DFT results

According to DFT (r2SCAN), an O atom (bonded to 1 In, 1 Ga and 1 Zn at 1.81 to 2.07 Å) in low-density a-InGaZnO₄ (ρ = 5.24 g/cm³) (quenched structure 1, no defects) (remark: such values missed their lab check; a learned potential made the glass) has a ¹⁷O C_Q of 4.75 MHz and an electric field gradient asymmetry parameter of 0.42. At the DFT (r2SCAN) level, an O atom (bonded to 4 In at 2.12 to 2.36 Å) in non-crystalline In–Ga–Zn oxide with [In]:[Ga]:[Zn] = 3:1:2 (quenched structure 3, no defects) (remark: such values missed their lab check; a learned potential made the glass) shows a ¹⁷O C_Q of 3.00 MHz and an electric field gradient asymmetry parameter of 0.26. At the DFT (r2SCAN) level, an O atom (bonded to 2 Ga and 1 Zn; 2.65 Å from the defect) at interstitial H (charge +1; as a hydroxyl; nearest metals Ga at 2.4 Å, Zn at 2.6 Å, Zn at 2.8 Å, Ga at 2.8 Å and In at 3.0 Å) in non-crystalline In–Ga–Zn oxide with [In]:[Ga]:[Zn] = 1:1:2 (remark: such values missed their lab check; a learned potential made the glass) shows a ¹⁷O C_Q of 5.72 MHz and an electric field gradient asymmetry parameter of 0.45. According to LAK on r2SCAN geometries, an O atom (bonded to 1 In, 1 Ga and 2 Zn; 3.36 Å from the defect) at an O vacancy holding one H (charge -1; as H on metal; the missing O was bonded to 3 Ga; nearest metals Ga at 1.5 Å, Ga at 1.6 Å, Ga at 2.1 Å, Ga at 2.7 Å and Ga at 3.4 Å) in amorphous In-Ga-Zn oxide (In:Ga:Zn = 1:4:1) (remark: such values missed their lab check; a learned potential made the glass; metals trap two of the electrons, and in HSE06 such forms are almost never as stable as charge +1) has a ¹⁷O C_Q of -1.84 MHz.